- Cu$_{2}$ZnZrS$_{4}$ in I$\bar{4}$2m, tetragonal, uniaxial strain ε = -0.75% along [001]: DFT-PBEsol mean lateral strain ε$_{lat}$ 0.298 %